According to r2SCAN, Sc3AuZn2 [P-3m1] has a shortest Sc–Zn distance of 2.83 angstrom and a shortest Sc–Au distance of 2.90 angstrom.

According to r²SCAN+U, cubic Tl₂CdNiF₆ [Fm-3m] has a shortest Ni–F distance of 2.02 angstrom, a shortest Cd–F distance of 2.22 angstrom and a shortest Tl–F distance of 3.00 angstrom.

At the r2SCAN level, orthorhombic Ba₂Pd₂Zn [Immm] shows a shortest Pd–Zn distance of 2.66 angstrom and a shortest Ba–Pd distance of 3.34 angstrom.

According to r²SCAN+U, Cu2Ti3Sb(PO4)6 [R3] has a shortest P–O distance of 1.50 angstrom, a shortest Ti–O distance of 1.90 angstrom, a shortest Sb–O distance of 1.95 angstrom and a shortest Cu–O distance of 2.22 angstrom.

According to r²SCAN+U+rVV10, Tl3In3CrCl8 [C2/m] has a shortest Cr–Cl distance of 2.44 angstrom, a shortest In–Cl distance of 3.11 angstrom and a shortest Tl–Cl distance of 3.13 angstrom.

According to r2SCAN, tetragonal RhIr₃Al₄ [I4/mmm] has a shortest Ir–Al distance of 2.58 angstrom and a shortest Rh–Al distance of 2.58 angstrom.

According to r2SCAN, RhPt2Cu [P4/mmm] has a shortest Pt–Pt bond length of 2.71 angstrom and a shortest Rh–Cu distance of 2.71 angstrom.

At the r2SCAN level, Au2AlSn2 [Cmc21] shows a shortest Au–Al distance of 2.62 angstrom and a shortest Au–Sn distance of 2.76 angstrom.

According to r2SCAN, hexagonal V₂AuC [P6₃/mmc] has a shortest V–C distance of 2.00 angstrom and a shortest V–Au distance of 2.82 angstrom.

According to r2SCAN, Co5Pt [Cmmm] has a shortest Co–Co bond length of 2.46 angstrom and a shortest Co–Pt distance of 2.55 angstrom.

At the r²SCAN+U level, monoclinic Na₂ZnMn₂O₆ [C2/m] shows a shortest Mn–O distance of 1.91 angstrom, a shortest Zn–O distance of 2.04 angstrom and a shortest Na–O distance of 2.33 angstrom.

At the r2SCAN level, cubic IrGa [P2₁3] shows a shortest Ir–Ga distance of 2.50 angstrom.

At the r2SCAN level, Li3Mg2NbO6 [Fddd] shows a shortest Nb–O distance of 2.00 angstrom, a shortest Li–O distance of 2.04 angstrom and a shortest Mg–O distance of 2.08 angstrom.

According to r2SCAN, cubic FeZn₇ [Fm-3m] has a shortest Fe–Zn distance of 2.68 angstrom and a shortest Zn–Zn bond length of 2.68 angstrom.

At the r2SCAN level, tetragonal ordered Y₃Ga₀.₂₅Al₁.₇₅ [I4/mcm] shows a shortest Al–Al bond length of 2.76 angstrom, a shortest Y–Al distance of 2.98 angstrom and a shortest Y–Ga distance of 3.04 angstrom.

According to r2SCAN, LaFe12 [I4/mmm] has a shortest Fe–Fe bond length of 2.38 angstrom and a shortest La–Fe distance of 3.11 angstrom.